Calculated properties

DD-r²SCANH predicts that K substituting for Rb in RbH3O2 in Cmc21 (1 in 6) has a calculated largest gap near EF of 8.474 eV and a calculated E_gap (HOMO-LUMO) of 8.474 eV.
r2SCAN gives Al₂BP₂As in P3m1, trigonal an E_f of -0.40 eV atom⁻¹.
HSE06 predicts that a neutral Al-on-Au antisite (4-fold site) in LaAu4ZnAl2 in R-3m (32-atom cell, from the pure elements) (remark: doubtful: it includes the strain energy of another functional's geometry) has a defect formation energy of 0.73 eV.
optB88-vdW predicts that ScAgGa in P6̄m2, hexagonal (remark: doubtful: it includes the strain energy of another functional's geometry) has an E_f of -0.43 eV atom⁻¹.